Calculated properties

r2SCAN+rVV10 gives the etch step F2(g) → F (on a further Si) + F (on the site's own Si and its neighbour Ge), with the surface's Si-Ge parted (the first reaction of F2 near the Si-Si back bond of (*Ge)(*GeF)(*Si)SiF) on fluorine-passivated Si0.5Ge0.5(100)-2×1 surface with a single F bonded to every dimer atom (at a site with one Si that starts bonded to F at 1.59, Si at 2.35, Ge at 2.39 and Ge at 2.47 Å, 1.22 nm² cell) (remark: one random arrangement of the alloy; the saddle may be that of another motion; so low a frequency is only rough) a lower bound on the transition state's imaginary frequency of 64 cm-1.
r2SCAN+rVV10 gives the etch step (*O)SiF3 + PF5(g) → *OPF4 + SiF4(g) (PF5 breaking the last Si-O back bond; once the site has reacted with 2 HF) on amorphous SiO2 with 4.1 OH per nm² (at the Si that starts bonded to F at 1.56, F at 1.57, F at 1.57 and O at 1.60 Å, whose 1.60 Å bond breaks, 1.45 nm² cell) (remark: one patch of a glass that a learned potential made; one site of one small amorphous model; the surface is metastable, as it has a lower form; so low a frequency is only rough) a lower bound on the transition state's imaginary frequency of 81 cm-1.
r2SCAN+rVV10 predicts that the reaction O-H* + SiH2Cl2 → O-SiH2Cl* + HCl (first ligand exchange) on Si(100)-2×1 slab with one OH on every dimer atom on one side of the row and one H on every dimer atom on the other (in-plane supercell area of 1.18 nm²) (remark: so low a frequency is only rough) has a lower bound on the transition state's imaginary frequency of 42 cm-1.
r2SCAN+rVV10 gives the etch step (*Ge)(*GeH)2GeH + HF(g) + H2O(g) → (*Ge)(*GeH)2GeF + H2(g) + H2O(g) (HF replacing H, with H2O as the proton's relay) on H-terminated Ge(110) (one H per surface Ge atom) (simulation cell of 1.36 nm²) a lower bound on the transition state's imaginary frequency of 728 cm-1.